{"formula": "WTiMo2Te8", "sg": "Imm2", "case": "-1.2% uniaxial strain along [010]", "xc": "rev-vdW-DF2", "V/N [Å3/atom]": 25.4}
{"formula": "Fe7Ir", "sg": "No. 123", "xc": "PET-OMat-S (machine-learned potential)", "V/N [Å3/atom]": 12.2}